Crystal & Symmetry & Functional & Result \\
\hline
KRuIO₆ & No. 149 & r²SCAN & hole effective density of states (Nv) at 300 K 8.7e+19 cm^-3; splitting between the top valence band and the next same-spin band 2.30 eV; energy separation between the spin-up and spin-down valence-band maxima 0.75 eV \\
Cu₂ZnF₈ & No. 14 & r²SCAN & atomic volume 12 Å³ per atom \\
BaCaPd2Al4 & Amm2 & r²SCAN & avg. Bader vol. (Ba) 27.3 Å³; avg. Bader vol. (Ca) 16.2 Å³; avg. Bader vol. (Pd) 33.8 Å³; avg. Bader vol. (Al) 17.5 Å³ \\
BaPtAl₂ & No. 63 & r²SCAN & B0 62 GPa \\
TiIrZn₂ & No. 11 & r²SCAN & absorption cross section per particle volume (C_abs/V) for a small sphere immersed in water, 400 to 700 nm 12 μm²/μm³; absorption cross section per particle volume (C_abs/V) for a small sphere immersed in water, 700 to 1350 nm 4.4 μm²/μm³ \\
BaRh(PO₄)₂ & No. 12 & HSE06 & theoretical band-gap energy 1.0 eV \\
Ho₂CoGe₂ & No. 12 & r²SCAN & zz component of the Co electric-field-gradient tensor in its principal axis system 5.53 ×10²¹ V/m²; cobalt electric field gradient (EFG) asymmetry parameter 0.92; Co quadrupolar coupling magnitude 56.2 MHz; highest pure quadrupole resonance frequency of cobalt 10.9 MHz \\
NaCl-type praseodymium monoxide & - & r²SCAN & 5d-projected electron count per Pr site in the occupied bands 1.8; EF-referenced center of mass of the occupied Pr 5d partial DOS -3.53 eV; 2p-projected electron count per O site in the occupied bands 4.8; EF-referenced center of mass of the occupied O 2p partial DOS -5.77 eV \\